DFT results

## Sc₄NiZn₃ intermetallic in P4/mmm, tetragonal
r2SCAN results
reflectance (450 nm): 43 %
reflectance (550 nm): 42 %
reflectance (633 nm): 45 %
reflectance (650 nm): 46 %

## silver manganese gallium sulfide Ag₂MnGaS₄ in I4̄, tetragonal
r2SCAN results
states at the Fermi level: 0.43 per eV per atom

## strontium tin bromide SrSn₃Br₈ in R3̄m, rhombohedral
r2SCAN + spin-orbit coupling results
r2SCAN gap with the coupling: 2.41 eV

## Na2LiNpI6 in R3
r2SCAN+rVV10 results
effective density of valence states at 300 K: 1.2e+20 per cm³
distance to the next valence band of its spin: 0.10 eV
distance to the valence top of the other spin: 1.21 eV

## BaMnRuP2 in I-4m2
r2SCAN results
nearest neighbours (Mn–P): 2.34 Å
nearest neighbours (Ru–P): 2.34 Å
nearest neighbours (Ba–P): 3.37 Å

## iridium copper boride Ir₄Cu₂B₃ in Amm2, orthorhombic
r2SCAN results
states at the Fermi level: 0.28 per eV per atom

## LiBeInBr4 in P21/m
r2SCAN+rVV10 shifted to the HSE06 gap results
refractive index at long wavelengths: 1.99
electronic permittivity: 3.96
refractive index at 589 nm: 2.06
birefringence at long wavelengths: 0.061
birefringence at 589 nm: 0.072
Abbe number: 20

## CdC₁₀N₂H₈Br₂ in Cmmm, orthorhombic
HSE06 results
calculated band gap: 3.04 eV

## Ru(NH₃)₂(NO)Cl₃ in P2₁/c, monoclinic
r2SCAN + spin-orbit coupling results
valence spin splitting: 0.00 meV
valence spin splitting coefficient α: 0.00 eV Å
conduction spin splitting: 0.00 meV
conduction spin splitting coefficient α: 0.00 eV Å

## beta-VO(SO₄) in Pnma, orthorhombic
r2SCAN+U results
mean Bader basin volume (V): 7.3 Å³
mean Bader basin volume (S): 3.3 Å³
mean Bader basin volume (O): 14.4 Å³

## Ti4Mn3Ga in P4/mmm
r2SCAN results
electrons per atom (filled shells, Ti 3d): 2.9
band centre from the Fermi level (filled shells, Ti 3d): -1.81 eV
electrons per atom (filled shells, Mn 3d): 5.9
band centre from the Fermi level (filled shells, Mn 3d): -1.76 eV
electrons per atom (filled shells, Ga 4s): 1.2
band centre from the Fermi level (filled shells, Ga 4s): -7.02 eV

## Dy3Ni6Ga2 in Im-3m
r2SCAN results
energy of formation: -0.56 eV/atom

## barium copper iridium oxide Ba₂Cu₂IrO₆ in C2/m, monoclinic
r2SCAN+U results
sizes of spin moments (with spin-orbit coupling, Ir): 0.84 μB
sizes of spin moments (with spin-orbit coupling, O): 0.12 μB

## lanthanum manganese carbide La₂Mn₂C₃ in C2/m, monoclinic
r2SCAN results
mean Bader charge (La): 1.49 e
mean Bader charge (Mn): 0.83 e
mean Bader charge (C): -1.55 e

## sodium copper oxide NaCuO in I4/mmm, tetragonal
r2SCAN results
electron density of states mass: 0.94 m_e
effective density of conduction states at 300 K: 2.3e+19 per cm³
distance to the next conduction band: 1.12 eV
hole mass: 6.5 m_e
hole density of states mass: 7.0 m_e
effective density of valence states at 300 K: 4.6e+20 per cm³

## barium palladium boride Ba₃Pd₇B₂ in R3̄m, rhombohedral
r2SCAN results
states at the Fermi level: 0.26 per eV per atom

## Co₃(C₄O₄)₂(OH)₂ in C2/m, monoclinic
r2SCAN results
field gradient Vzz (H): 4.50 ×10²¹ V/m²
field gradient's asymmetry (H): 0.00
quadrupole coupling size (H): 0.311 MHz
highest NQR line (H): 0.233 MHz

## VCrRh₂ intermetallic in P4/mmm, tetragonal
r2SCAN results
width of hyperbolic range: 0.00 eV
mean interband ε2 from 800 to 2500 nm: 66

## scheelite LuNbO4 in I41/a
r2SCAN results
electron mass (in the ab plane): 2.3 m_e
electron mass (along c): 10 m_e

## PtO₂(O₂) in C2/m, monoclinic
r2SCAN+rVV10 results
bulk modulus: 46 GPa

## calcium bismuth aluminum oxide CaBiAlO₄ in Cmcm, orthorhombic
r2SCAN results
quadrupole coupling size (Bi): 310 MHz
highest NQR line (Bi): 50.9 MHz
field gradient Vzz (Al): 2.79 ×10²¹ V/m²
field gradient's asymmetry (Al): 0.28
quadrupole coupling size (Al): 9.90 MHz
highest NQR line (Al): 2.93 MHz

## Y₅Sn₁₃ intermetallic in Immm, orthorhombic
r2SCAN results
interband ε2 (3 eV): 16
interband ε2 (5 eV): 6.7

## Ca₂Au₃Zn₄Sn intermetallic in P4̄m2, tetragonal
r2SCAN results
reflectance (450 nm): 66 %
reflectance (550 nm): 71 %
reflectance (633 nm): 66 %
reflectance (650 nm): 65 %

## nickel palladium plutonium oxide NiPdPuO₆ in P3̄1c, trigonal
r2SCAN+U results
site moments (Ni): 1.68 μB
site moments (Pd): 0.05 μB
site moments (Pu): 2.15 μB
site moments (O): -0.05 μB